{"compound": "Ba3In2As4", "space_group": "Pnnm", "method": "r2SCAN+rVV10", "shortest In–As distance [Å]": 2.67, "shortest Ba–As distance [Å]": 3.24}
{"compound": "FeNbSi2", "space_group": "Pbam", "method": "r2SCAN", "shortest Fe–Si distance [Å]": 2.28, "distance between nearest silicon atoms [Å]": 2.33, "shortest Nb–Si distance [Å]": 2.60}
{"compound": "Ga6PtSr", "space_group": "P4/mmm", "method": "r2SCAN", "distance between nearest gallium atoms [Å]": 2.48, "shortest Pt–Ga distance [Å]": 2.58, "shortest Sr–Ga distance [Å]": 3.33}
{"compound": "Al3PtY3Si2", "space_group": "P-62m", "method": "r2SCAN", "shortest Pt–Al distance [Å]": 2.66, "shortest Al–Si distance [Å]": 2.70, "shortest Y–Pt distance [Å]": 2.88}
{"compound": "U2AcCs3Se6", "space_group": "C2/m", "method": "r2SCAN+rVV10", "shortest U–Se distance [Å]": 2.98, "shortest Ac–Se distance [Å]": 3.11, "shortest Cs–Se distance [Å]": 3.56}
{"compound": "Al12Mn5Eu2", "space_group": "R-3m", "method": "r2SCAN", "shortest Mn–Al distance [Å]": 2.57, "distance between nearest aluminum atoms [Å]": 2.60, "distance between nearest manganese atoms [Å]": 2.64, "shortest Eu–Al distance [Å]": 3.29}
{"compound": "ordered NaHg0.5Zn0.5F4", "space_group": "P-1", "method": "r2SCAN", "shortest Zn–F distance [Å]": 1.84, "shortest Hg–F distance [Å]": 2.03, "shortest Na–F distance [Å]": 2.25}
{"compound": "Ca2SrSi6", "space_group": "C2/m", "method": "r2SCAN", "distance between nearest silicon atoms [Å]": 2.39, "shortest Ca–Si distance [Å]": 3.02, "shortest Sr–Si distance [Å]": 3.12}
{"compound": "Ta3GeB2", "space_group": "P63/mmc", "method": "r2SCAN", "shortest Ta–B distance [Å]": 2.23, "shortest Ta–Ge distance [Å]": 2.72}
{"compound": "PdPbCs2Cl6", "space_group": "Fm-3m", "method": "r2SCAN+rVV10", "shortest Pd–Cl distance [Å]": 2.50, "shortest Pb–Cl distance [Å]": 2.79, "shortest Cs–Cl distance [Å]": 3.75}
{"compound": "nickelaustinite (CaNiAsO5H)", "method": "r2SCAN+U", "shortest H–O distance [Å]": 0.97, "shortest As–O distance [Å]": 1.69, "shortest Ni–O distance [Å]": 1.95, "shortest Ca–O distance [Å]": 2.28}
{"compound": "Ag2Rh3O8", "space_group": "C2/m", "method": "r2SCAN", "shortest Rh–O distance [Å]": 1.93, "shortest Ag–O distance [Å]": 2.21}